Zr2N [No. 136], neutral zirconium-site vacancy, N-rich environment, 24 atoms per supercell
functional: PBEsol
E_form: 2.06 eV

PtZrSi2 [No. 31]
functional: r²SCAN
formation energy: -0.73 eV per atom

TaMoS3Se [P3m1], P substituting for S (site 3 of 3), 1 in 12
functional: r2SCAN+SOC
density of states within about 0.4 eV of the Fermi energy: 0.342 states/eV per atom

InGaAlN3 [P21]
functional: PBEsol
volume per atom: 12.2 Å³ per atom

B4N2AsP [No. 1]
functional: GFN1-xTB (tight binding)
volume per atom: 10.2 Å³ per atom

Zn4MgCd3S5Se3 [No. 8]
functional: PBE
harmonic mean of the directional hole effective masses: 0.403 m0
energy of mixing ΔE_mix (reference states: Cd3Zn5S5Se3 and Cd3Mg5S5Se3, both in space group Cm): 6.192 meV per atom

MoWTeS3, sheet
functional: Stillinger-Weber (force field)
mixing energy relative to isostructural WMoTe4 and WMoS4 sheets: 77.92 meV per atom

H2CdO2 [No. 164], sheet, 1 monolayer
functional: PBE+D3(BJ)
electron band mass: 0.43 m0